DFT results

Crystal, Space group, Theory, Result
In2Ga3AlNP5, Cm, DFT (r2SCAN), mean distance from In to its nearest neighbour 2.387 Å; mean distance from Ga to its nearest neighbour 2.104 Å
Al2In2N2PAs, Cm, DFT (r2SCAN), mean distance from In to its nearest neighbour 2.248 Å; mean distance from Al to its nearest neighbour 1.936 Å